Calculated properties

Cs2H2FCl3 (space group Fmm2), -1.2% uniaxial strain along [100] by DFT-PBEsol → mean electronic relative permittivity 2.455, long-wavelength refractive index (mean over directions) 1.567
Al4PAsSb2 (space group Amm2) by DFT-PBEsol → lowest optical phonon at the zone centre (negative if imaginary) 50.18 cm⁻¹
Hf3BN2 (space group Immm) by HISS+SOC → volume 12 Å³/atom
HfW2N (space group Cmmm) by DFT-PBEsol (remark: without LO-TO splitting) → highest zone-center phonon 618 cm-1